Calculated properties

Within a mean-field microkinetic model on optB88-vdW//rev-vdW-DF2 (worse than guessing on published processes), thermal ALD of Cu on Cu(111) from Cu(hfac)(vtms), then O3, then H2 (doses: 10 Pa for 2 s then 100 Pa for 10 s then 100 Pa for 10 s, with 5 s purges, hfac: hexafluoroacetylacetonate, vtms: vinyltrimethylsilane, SiC5H12) (remark: this model missed its lab check; a ligand's loss in the gas isn't simulated, so a lack of growth or a window may be false; the model has no sink for the precursor's carbon, so any that stays limits growth; saturation is unsure, as dense layers rebuild the surface; self-limited growth) is found to have a net Cu growth per cycle (300 °C) of 4.0 atoms/nm² and a net Cu growth per cycle (400 °C) of 2.7 atoms/nm².

Ta on Hf's site next to interstitial H in HfO2 in Pca21 (charge 0, C1 symmetry, local vibrational mode: the 3rd highest of 3) was studied in RPBE at r²SCAN's lattice, where its harmonic wavenumber equals 1171 cm-1.

Within r²SCAN+rVV10, a C atom (in C2H6Ga; bonded to 3 H and Ga; one of 2 alike) of the adsorbed product of the step O-H* + GaMe3 → O-GaMe2* + CH4 on hydroxylated ZnO(10-10) surface of wurtzite with 3.0 terminal OH, 3.0 bridging OH and 3.0 H2O molecules per nm² (adsorption density 0.75 nm⁻²) (remark: the product may have lower forms) is found to have a bond length C-H of 1.09 Å, a bond length C-Ga of 1.95 Å and a height above the adsorbate-free surface's top heavy atom of 1.9 Å.

An O atom (bonded to 2 In and 2 Zn; 2.08 Å from the defect) at an O vacancy holding two H (charge +2; as one H on metal and a hydroxyl; the missing O was bonded to 1 In and 3 Zn; nearest metals Zn at 1.7 Å, In at 1.9 Å, Zn at 2.2 Å, Zn at 2.7 Å and In at 3.3 Å) in a-In-Zn-O (cation ratio In:Zn = 1:2) was studied in r2SCAN meta-GGA (remark: such values missed their lab check; a learned potential made the glass), where its quadrupole coupling C_Q of ¹⁷O equals 1.49 MHz and its field-gradient asymmetry η equals 0.55.

Cleavage through a sheet of V on Ru sites in the (0001) plane of Ru in P63/mmc (3.95 V per nm² or 1 per 4 primitive cells of the plane, neutral cell, cut between atomic planes 2.13 Å apart) was studied in r2SCAN meta-GGA (remark: this method missed its lab check; r2SCAN probably overstates the clean faces' magnetism), where its change in the relaxed work of separation per V atom (its segregation energy from the crystal to the new surface, negative if it embrittles) equals 0.07 eV and its relative change in the relaxed work of separation (from the pure crystal's) equals 0.8 %.

Ge,Ti-codoped polar orthorhombic ZrO2 (Pca2₁) with 3.12% Ge and 3.12% Ti on the cation sites (fully relaxed Zr30GeTiO64 supercell, one special quasi-random structure) was studied in r²SCAN+rVV10, where its mean Bader charge of Ge equals 2.50 e.

Within rev-vdW-DF2 on r²SCAN+rVV10 geometries, the reaction Si-O + HBr → Si-Br + H-O of one molecule with one Si-O bond in fluorosilicate glass (SiOF) with 7% F (modelled as Si36F8O68) (at one 1.62 Å bond picked as typical, with the attacked Si bonded to 4 O, and the leaving O to 2 Si at an angle of 142° to the bond) (remark: not checked against measurements; the glass is a bond-switching model) is found to have an energy of the molecule beside the bond before it reacts (relative to the free gas and the empty glass) of -0.41 eV.

A Ga–Cu defect pair (Ga(Si)–Cu(i)) in alpha-quartz silica (charge -1, spin 1/2, about C1 symmetry, nucleus: Cu with 2 O at 1.96 to 2.29 Å and 1 Si at 2.34 Å, part of the defect and with the most spin) was studied in DD-PBE0 on HSE06 geometries (remark: this charge is never the stable one), where its net spin on the atom (in its Voronoi cell) equals 0.345 electrons.